Calculated properties

LDA gives the point defect V_Ag⁰ (site 1 of 2) in tetragonal ZnAg2AsS4 (I-4, tetragonal) (32-atom host supercell, chemical potentials taken from the elemental phases) (remark: doubtful: it includes the strain energy of another functional's geometry) an E_f of 0.69 eV.
r²SCAN gives the point defect V_O⁰ in orthorhombic Zr6NO2 (Pnnm, orthorhombic) (36-atom host supercell, chemical potentials taken from the elemental phases) an E_f of 5.83 eV.
GGA-PBEsol gives the point defect V_Hf⁰ in rhombohedral ZrHfCS (R3m, rhombohedral) (28-atom host supercell, chemical potentials taken from the elemental phases) an E_f of 5.39 eV.
PET-MAD-S 1.6 (machine-learned potential) gives the point defect V_Sb⁰ in tetragonal NbTa2Sb (P42/mmc, tetragonal) (32-atom host supercell, chemical potentials taken from the elemental phases) an E_f of 4.66 eV.
HSE gives a neutral Cu interstitial in Lu2GeSiO7 (Cm) (33-atom cell, from the pure elements) an E_f of 3.97 eV.
BEEF-vdW gives the point defect As_S⁰ in cubic Cu3AsS4 (P-43m, cubic) (32-atom host supercell, chemical potentials taken from the elemental phases) (remark: doubtful: it includes the strain energy of another functional's geometry) an E_f of 1.18 eV.
LAK gives the point defect H_i⁰ in tetragonal AlCr (P4/nmm, tetragonal) (supercell of 32 atoms, under aluminum-rich conditions) (remark: doubtful: it includes the strain energy of another functional's geometry) an E_f of 0.27 eV.
HSE06+D3(BJ) predicts that the point defect V_S⁰ in rhombohedral Sb4Te2S (R-3m, rhombohedral) (28-atom host supercell, chemical potentials taken from the elemental phases) (remark: doubtful: it includes the strain energy of another functional's geometry) has an E_f of 2.34 eV.
r2SCAN+D3(BJ) predicts that a neutral H interstitial in BaCuZnAl (R3m) (32-atom cell, from the pure elements) has an E_f of -0.80 eV.
MACE-MPA-0 (machine-learned potential) predicts that the point defect Mo_W⁰ (site 2 of 2) in monoclinic MoW2TaS8 (Cm, monoclinic) (24-atom host supercell, chemical potentials taken from the elemental phases) (remark: doubtful: it includes the strain energy of another functional's geometry) has an E_f of -0.17 eV.
HSE gives the point defect V_Al⁰ (site 1 of 8) in monoclinic ordered AlP0.25As0.375Sb0.375 (Cm, monoclinic) (32-atom host supercell, chemical potentials taken from the elemental phases) (remark: doubtful: it includes the strain energy of another functional's geometry) an E_f of 3.55 eV.
PET-MAD-S 1.6+D3(BJ) (machine-learned potential) predicts that the point defect V_As⁰ (site 4 of 4) in orthorhombic Al3In4As4Sb3 (Imm2, orthorhombic) (28-atom host supercell, chemical potentials taken from the elemental phases) has an E_f of 2.73 eV.
HSE predicts that the point defect Al_Pd⁰ in hexagonal AlNiPdHf (P-6m2, hexagonal) (32-atom host supercell, chemical potentials taken from the elemental phases) (remark: doubtful: it includes the strain energy of another functional's geometry) has an E_f of 0.91 eV.
LDA predicts that the point defect V_Ru⁰ in tetragonal Al3Ru4Mo (P4/mmm, tetragonal) (32-atom host supercell, chemical potentials taken from the elemental phases) (remark: doubtful: it includes the strain energy of another functional's geometry) has an E_f of 2.24 eV.
LDA gives the point defect V_O⁰ (site 1 of 2) in orthorhombic ordered Mg0.5Zn0.5O (C222, orthorhombic) (24-atom host supercell, chemical potentials taken from the elemental phases) (remark: doubtful: it includes the strain energy of another functional's geometry) an E_f of 5.14 eV.
AM05 gives a neutral K vacancy in RbKCaH4 (I4mm) (35-atom cell, from the pure elements) (remark: doubtful: it includes the strain energy of another functional's geometry) an E_f of 3.28 eV.